Simulation summary

Within r2SCAN, a Sr₅AgZn₄(110) slab (P4/mmm, no. 123) (d_slab = 10.7 Å) is found to have a computed band gap of 0.00 eV.
Within PBEsol, As substituting for Se in MgAl2Se4 (P-42m) (1 in 16) is found to have a total magnetic moment per cell of 1 μ_B and a maximum local spin moment of 0.355 μ_B.
Within r2SCAN, Ba3Sr3Ir3Al2Ga (Cm) is found to have a cell volume per atom of 35.1 Å³/atom.
A sheet of SnGeBi₄Te₈ (Cm, no. 8) (thickness 1 layer) was studied in LDA, where its computed band gap equals 0.20 eV.
A neutral Hf vacancy defect (Vac_{Hf}) (site 2 of 3) in Hf₃ZrS₆Se₂ (P3m1, no. 156) (vs. pure elements, 48 atoms/cell) was studied in rev-vdW-DF2 (remark: doubtful: it includes the strain energy of another functional's geometry), where its E_f equals 7.31 eV.
a BaPtZn₃(100) slab (I4mm, no. 107) (d_slab = 6.6 Å) was studied in HSE06, where its density of electronic states g(E) within roughly 0.2 eV on either side of the Fermi level equals 0.336 states/eV per atom.
A neutral S antisite on the Sn site (S_{Sn}) in a sheet of ZrSnS₄ (36-site supercell) was studied in PBEsol, where its computed maximum gap around the Fermi energy equals 1.284 eV and its computed energy gap between occupied and unoccupied states equals 1.284 eV.
The (11-20) surface of YHfPt4Ga2 (P-6m2) (8.6 Å film) was studied in HISS, where its work function Φ equals 4.36 eV.
Within HSE06, a neutral Zn vacancy defect (Vac_{Zn}) in Ti₂RuZn (P4/mmm, no. 123) (vs. pure elements, 32 atoms/cell) (remark: doubtful: it includes the strain energy of another functional's geometry) is found to have an E_f of 2.10 eV.
Within r2SCAN, In substituting for Sb in HfTiSb (P4/nmm) (1 in 8) is found to have a density of electronic states g(E) within roughly 0.4 eV on either side of the Fermi level of 0.609 states/eV per atom.
Within WC, cubic perovskite BaNbO3 (Pm-3m) is found to have a density of electronic states g(E) within roughly 0.4 eV on either side of the Fermi level of 0.246 states/eV per atom.
La2Pd2In (P4/mbm) was studied in MACE-MPA-0 (machine-learned potential), where its cell volume per atom equals 25.3 Å³/atom.
Within r2SCAN+D3(BJ), AgHg₂AlS₄ (Ama2, no. 40) is found to have a directional harmonic mean hole mass ⟨1/mh*⟩⁻¹ of 0.319 mₑ.
Within PBEsol, a Sb dopant on a Nb site (Sb_{Nb}) (site 3 of 3) in HfNb₃CN₂ (C2, no. 5) (1 of 15 replaced) is found to have an energy of substitution of 4.48 eV.
an InGa₂Sn(101) slab (P4/nmm, no. 129) (d_slab = 8.2 Å) was studied in r2SCAN (remark: doubtful: it includes the strain energy of another functional's geometry), where its γ_surf equals 0.14 J/m^2.
Within PBEsol, a neutral Pt antisite on the Ta site (Pt_{Ta}) in Ta₂RuPt (I4/mmm, no. 139) (vs. pure elements, 32 atoms/cell) is found to have an E_f of -0.35 eV.
Mo₁₂SnPb₃ (Fm-3, no. 202) was studied in PBEsol, where its formation energy equals 0.30 eV/atom.
A Pb dopant on an Al site (Pb_{Al}) in Ti₂Al (I4/mmm, no. 139) (1 of 9 replaced) was studied in r2SCAN, where its energy of substitution equals 0.91 eV.
Within PBEsol, Rh₂B (Pnma, no. 62) is found to have a computed band gap of 0.00 eV.
Hf₃MoS₄Te₂Se₂ (Cm, no. 8) was studied in PBEsol, where its formation energy equals -1.04 eV/atom.
Within HISS, a P dopant on a Te site (P_{Te}) (site 3 of 3) in a sheet of Sb₄STe₅ (1 of 10 replaced) is found to have a work function Φ of 5.10 eV.
A neutral Mg vacancy defect (Vac_{Mg}) (next to 4 Ag, 8 Mg and 2 Zn) in Mg₅Ag₂Zn (Pbam, no. 55) (vs. pure elements, 32 atoms/cell) was studied in r2SCAN+rVV10, where its E_f equals 0.54 eV.
A neutral Te vacancy (site 5 of 5) in Cd4Hg3Se2Te5 (P1) (28-atom cell, from the pure elements) was studied in LDA (remark: doubtful: it includes the strain energy of another functional's geometry), where its E_f equals 2.05 eV.
Within HSE06, a ZrTi₂Nb₂N₅(110) slab (I4mm, no. 107) (d_slab = 4.4 Å) is found to have a computed band gap of 0.00 eV.